DFT results

Crystal & Method & Remark & Result \\
\hline
Pb(111) deposited on HgCdTe$_{2}$(112) [zincblende (110)] & r2SCAN+rVV10 with HSE06 band edges & this method failed a lab check: a barrier's change between two metals on one substrate & electron Schottky barrier -0.0980 eV; hole Schottky barrier 0.530 eV \\
Ag(111) deposited on CsN$_{3}$(100) & r2SCAN+rVV10 with HSE06 band edges & this method failed a lab check: a barrier's change between two metals on one substrate & electron Schottky barrier 2.51 eV; hole Schottky barrier 2.89 eV \\
Ti$_{5}$Si$_{3}$/Si(001) & r2SCAN with HSE06 band edges & this method failed a lab check: a barrier's change on adding atoms & electron Schottky barrier 0.264 eV; hole Schottky barrier 0.855 eV \\
Ta(110) coating on tetragonal zirconia-structured HfO$_{2}$(001) & r2SCAN+rVV10 with HSE06 band edges & - & electron Schottky barrier 1.63 eV \\
Ag(001) coating on ZnTiO$_{3}$(10$\bar{1}$4) & r2SCAN+rVV10 with HSE06 band edges & - & electron Schottky barrier 1.10 eV \\
Fm-3m Cu(100) on I41/a ZrGeO4(001) & r2SCAN+rVV10 with HSE06 band edges & this method failed a lab check: a barrier's change between two metals on one substrate & electron Schottky barrier 1.18 eV; hole Schottky barrier 4.64 eV \\
Fm-3m Pt(110) on P63/mmc YSF(10-10) & r2SCAN+rVV10 with HSE06 band edges & this method failed a lab check: a barrier's change between two metals on one substrate & electron Schottky barrier 1.26 eV; hole Schottky barrier 2.28 eV \\
ScPt$_{3}$(100) deposited on AgIn$_{5}$Se$_{8}$(001) & r2SCAN+rVV10 with HSE06 band edges & this method failed a lab check: a barrier's change between two metals on one substrate & electron Schottky barrier 0.514 eV; hole Schottky barrier 0.667 eV \\